{"compound": "Ba1 Nd2 Ni1 O5", "space_group": "Immm, No. 71", "method": "r2SCAN+U", "phonon cut-off frequency ν_max [cm-1]": 723, "highest Γ-point LO phonon wavenumber [cm-1]": 723, "arithmetic mean of the phonon frequencies [cm-1]": 265, "Debye temperature from the mean lattice vibrational frequency [K]": 508, "largest gap in the vibrational density of states (VDOS) [cm-1]": 123, "ZPVE [meV atom⁻¹]": 49.3}
{"compound": "Ge1 S1 Se3 Zr1", "space_group": "Cmc21, No. 36", "method": "r2SCAN+rVV10", "phonon cut-off frequency ν_max [cm-1]": 418, "highest Γ-point LO phonon wavenumber [cm-1]": 418, "arithmetic mean of the phonon frequencies [cm-1]": 177, "Debye temperature from the mean lattice vibrational frequency [K]": 339, "largest gap in the vibrational density of states (VDOS) [cm-1]": 117, "ZPVE [meV atom⁻¹]": 32.9}
{"compound": "Au1 Mg1 Rb1 Se2", "space_group": "Cmme, No. 67", "method": "r2SCAN+rVV10", "phonon cut-off frequency ν_max [cm-1]": 347, "arithmetic mean of the phonon frequencies [cm-1]": 127, "Debye temperature from the mean lattice vibrational frequency [K]": 244, "largest gap in the vibrational density of states (VDOS) [cm-1]": 29, "ZPVE [meV atom⁻¹]": 23.7, "specific heat at constant volume at 298 K [kJ/(kg K)]": 0.256}
{"compound": "Al2 Mg1 S6 Te1", "space_group": "C2/c, No. 15", "method": "DFT (r2SCAN)", "phonon cut-off frequency ν_max [cm-1]": 512, "highest Γ-point LO phonon wavenumber [cm-1]": 512, "arithmetic mean of the phonon frequencies [cm-1]": 242, "Debye temperature from the mean lattice vibrational frequency [K]": 463, "largest gap in the vibrational density of states (VDOS) [cm-1]": 0, "ZPVE [meV atom⁻¹]": 44.9}
{"compound": "La2Hf2O5Te2", "space_group": "I4/mmm", "method": "r2SCAN+rVV10", "phonon cut-off frequency ν_max [cm-1]": 966, "highest Γ-point LO phonon wavenumber [cm-1]": 966, "arithmetic mean of the phonon frequencies [cm-1]": 252, "Debye temperature from the mean lattice vibrational frequency [K]": 484, "largest gap in the vibrational density of states (VDOS) [cm-1]": 113, "ZPVE [meV atom⁻¹]": 46.9}
{"compound": "AlPS4 (aluminum thiophosphate)", "space_group": "I222, No. 23", "method": "r2SCAN+rVV10", "phonon cut-off frequency ν_max [cm-1]": 607, "highest Γ-point LO phonon wavenumber [cm-1]": 600, "arithmetic mean of the phonon frequencies [cm-1]": 290, "Debye temperature from the mean lattice vibrational frequency [K]": 557, "largest gap in the vibrational density of states (VDOS) [cm-1]": 20, "ZPVE [meV atom⁻¹]": 54.0}
{"compound": "Ge1 Sb4 Se7", "space_group": "P-3m1, No. 164", "method": "r2SCAN+rVV10", "remark": "has imaginary modes; may be too low, without LO-TO splitting", "phonon cut-off frequency ν_max [cm-1]": 212}
{"compound": "Ba4AlSbO8", "space_group": "Cmmm", "method": "DFT (r2SCAN)", "phonon cut-off frequency ν_max [cm-1]": 687, "arithmetic mean of the phonon frequencies [cm-1]": 290, "Debye temperature from the mean lattice vibrational frequency [K]": 556, "largest gap in the vibrational density of states (VDOS) [cm-1]": 0, "ZPVE [meV atom⁻¹]": 53.9, "specific heat at constant volume at 298 K [kJ/(kg K)]": 0.350}
{"compound": "Na1 O1 Rb1", "space_group": "P4/nmm, No. 129", "method": "DFT (r2SCAN)", "phonon cut-off frequency ν_max [cm-1]": 402, "highest Γ-point LO phonon wavenumber [cm-1]": 402, "arithmetic mean of the phonon frequencies [cm-1]": 183, "Debye temperature from the mean lattice vibrational frequency [K]": 352, "largest gap in the vibrational density of states (VDOS) [cm-1]": 0, "ZPVE [meV atom⁻¹]": 34.1}
{"compound": "As1 O4 V1", "space_group": "P21/c, No. 14", "method": "DFT (r2SCAN)", "phonon cut-off frequency ν_max [cm-1]": 981, "highest Γ-point LO phonon wavenumber [cm-1]": 981, "arithmetic mean of the phonon frequencies [cm-1]": 412, "Debye temperature from the mean lattice vibrational frequency [K]": 791, "largest gap in the vibrational density of states (VDOS) [cm-1]": 100, "ZPVE [meV atom⁻¹]": 76.6}
{"compound": "CaBi2TiO6", "space_group": "R3", "method": "DFT (r2SCAN)", "phonon cut-off frequency ν_max [cm-1]": 679, "highest Γ-point LO phonon wavenumber [cm-1]": 679, "arithmetic mean of the phonon frequencies [cm-1]": 297, "Debye temperature from the mean lattice vibrational frequency [K]": 570, "largest gap in the vibrational density of states (VDOS) [cm-1]": 22, "ZPVE [meV atom⁻¹]": 55.2}
{"compound": "Bi2O2S (bismuth oxysulfide)", "space_group": "Pnnm, No. 58", "method": "DFT (r2SCAN)", "phonon cut-off frequency ν_max [cm-1]": 546, "arithmetic mean of the phonon frequencies [cm-1]": 214, "Debye temperature from the mean lattice vibrational frequency [K]": 410, "largest gap in the vibrational density of states (VDOS) [cm-1]": 0, "ZPVE [meV atom⁻¹]": 39.7, "specific heat at constant volume at 298 K [kJ/(kg K)]": 0.230}
{"compound": "Cr1 In1 Mg1 O4", "space_group": "P4122, No. 91", "method": "r2SCAN+U", "phonon cut-off frequency ν_max [cm-1]": 665, "highest Γ-point LO phonon wavenumber [cm-1]": 663, "arithmetic mean of the phonon frequencies [cm-1]": 379, "Debye temperature from the mean lattice vibrational frequency [K]": 728, "largest gap in the vibrational density of states (VDOS) [cm-1]": 0, "ZPVE [meV atom⁻¹]": 70.5}
{"compound": "Bi1 Rh1 S1", "space_group": "P213, No. 198", "method": "DFT (r2SCAN)", "phonon cut-off frequency ν_max [cm-1]": 313, "arithmetic mean of the phonon frequencies [cm-1]": 186, "Debye temperature from the mean lattice vibrational frequency [K]": 357, "largest gap in the vibrational density of states (VDOS) [cm-1]": 58, "ZPVE [meV atom⁻¹]": 34.6, "specific heat at constant volume at 298 K [kJ/(kg K)]": 0.201}
{"compound": "Mg31 Ni1 O32", "space_group": "Pm-3m, No. 221", "method": "r2SCAN+U", "phonon cut-off frequency ν_max [cm-1]": 700, "highest Γ-point LO phonon wavenumber [cm-1]": 697, "arithmetic mean of the phonon frequencies [cm-1]": 400, "Debye temperature from the mean lattice vibrational frequency [K]": 767, "largest gap in the vibrational density of states (VDOS) [cm-1]": 0, "ZPVE [meV atom⁻¹]": 74.3}
{"compound": "Na2HfCl6", "space_group": "R-3", "method": "r2SCAN+rVV10", "phonon cut-off frequency ν_max [cm-1]": 325, "arithmetic mean of the phonon frequencies [cm-1]": 164, "Debye temperature from the mean lattice vibrational frequency [K]": 315, "largest gap in the vibrational density of states (VDOS) [cm-1]": 39, "ZPVE [meV atom⁻¹]": 30.6, "specific heat at constant volume at 298 K [kJ/(kg K)]": 0.482}
{"compound": "hexagonal LiZnSb", "space_group": "P63mc", "method": "DFT (r2SCAN)", "phonon cut-off frequency ν_max [cm-1]": 281, "highest Γ-point LO phonon wavenumber [cm-1]": 266, "arithmetic mean of the phonon frequencies [cm-1]": 151, "Debye temperature from the mean lattice vibrational frequency [K]": 290, "largest gap in the vibrational density of states (VDOS) [cm-1]": 0, "ZPVE [meV atom⁻¹]": 28.1}
{"compound": "Gd1 O16 V4 Y3", "space_group": "C222, No. 21", "method": "DFT (r2SCAN)", "phonon cut-off frequency ν_max [cm-1]": 966, "highest Γ-point LO phonon wavenumber [cm-1]": 955, "arithmetic mean of the phonon frequencies [cm-1]": 387, "Debye temperature from the mean lattice vibrational frequency [K]": 743, "largest gap in the vibrational density of states (VDOS) [cm-1]": 265, "ZPVE [meV atom⁻¹]": 72.1}
{"compound": "Mn2 Na3 O6 Sb1", "space_group": "C2/m, No. 12", "method": "r2SCAN+U", "phonon cut-off frequency ν_max [cm-1]": 612, "highest Γ-point LO phonon wavenumber [cm-1]": 612, "arithmetic mean of the phonon frequencies [cm-1]": 310, "Debye temperature from the mean lattice vibrational frequency [K]": 594, "largest gap in the vibrational density of states (VDOS) [cm-1]": 0, "ZPVE [meV atom⁻¹]": 57.6}
{"compound": "Ga1 H8 Li1 N4", "space_group": "P21, No. 4", "method": "r2SCAN+rVV10", "phonon cut-off frequency ν_max [cm-1]": 3569, "arithmetic mean of the phonon frequencies [cm-1]": 1123, "Debye temperature from the mean lattice vibrational frequency [K]": 2154, "largest gap in the vibrational density of states (VDOS) [cm-1]": 1832, "ZPVE [meV atom⁻¹]": 208.8, "specific heat at constant volume at 298 K [kJ/(kg K)]": 1.23}
{"compound": "LaSeF", "space_group": "P-6m2", "method": "DFT (r2SCAN)", "phonon cut-off frequency ν_max [cm-1]": 373, "highest Γ-point LO phonon wavenumber [cm-1]": 373, "arithmetic mean of the phonon frequencies [cm-1]": 172, "Debye temperature from the mean lattice vibrational frequency [K]": 331, "largest gap in the vibrational density of states (VDOS) [cm-1]": 57, "ZPVE [meV atom⁻¹]": 32.1}
{"compound": "Al1 Pd2", "space_group": "Pnma, No. 62", "method": "DFT (r2SCAN)", "phonon cut-off frequency ν_max [cm-1]": 322, "arithmetic mean of the phonon frequencies [cm-1]": 178, "Debye temperature from the mean lattice vibrational frequency [K]": 341, "largest gap in the vibrational density of states (VDOS) [cm-1]": 46, "ZPVE [meV atom⁻¹]": 33.0, "specific heat at constant volume at 298 K [kJ/(kg K)]": 0.291}
{"compound": "Cs1 Ho1 K2 O8 P2", "space_group": "P-3m1, No. 164", "method": "DFT (r2SCAN)", "phonon cut-off frequency ν_max [cm-1]": 1170, "highest Γ-point LO phonon wavenumber [cm-1]": 1170, "arithmetic mean of the phonon frequencies [cm-1]": 392, "Debye temperature from the mean lattice vibrational frequency [K]": 752, "largest gap in the vibrational density of states (VDOS) [cm-1]": 373, "ZPVE [meV atom⁻¹]": 72.9}
{"compound": "Ga1 Re1 Si1", "space_group": "P4/nmm, No. 129", "method": "DFT (r2SCAN)", "phonon cut-off frequency ν_max [cm-1]": 482, "highest Γ-point LO phonon wavenumber [cm-1]": 482, "arithmetic mean of the phonon frequencies [cm-1]": 235, "Debye temperature from the mean lattice vibrational frequency [K]": 450, "largest gap in the vibrational density of states (VDOS) [cm-1]": 22, "ZPVE [meV atom⁻¹]": 43.7}